r2SCAN predicts that the tetragonal Pd<sub>2</sub>AgCu<sub>3</sub> (101) surface in P4/mmm, no. 123 (thickness t = 11.4 Å) has a vacuum work function of 4.5 eV.
r2SCAN predicts that the monoclinic PdAu<sub>3</sub>In<sub>2</sub> (100) surface in C2/m, no. 12 (thickness t = 12.0 Å) has a vacuum work function of 4.4 eV.
GAM gives the (010) surface of Ti3In2Se6 in C2/m (16.0 Å film) a vacuum work function of 4.1 eV.
r2SCAN predicts that the (100) surface of MoP2 in Cmc21 (7.8 Å film) has a vacuum work function of 4.3 eV.
PBEsol gives a Co dopant on a Ru site in a sheet of RuI<sub>3</sub> (1 of 8 replaced) a vacuum work function of 5.2 eV.
LDA predicts that the AlB2-type YB<sub>2</sub> (10-11) surface in P6/mmm, no. 191 (thickness t = 6.8 Å) has a vacuum work function of 3.7 eV.
HSE06 predicts that the tetragonal Ir<sub>4</sub>Pt<sub>5</sub> (100) surface in I4/mmm, no. 139 (thickness t = 8.2 Å) has a vacuum work function of 5.3 eV.
HSE06 gives the (110) surface of SrMg2Y in P4/mmm (13.9 Å film) a vacuum work function of 3.3 eV.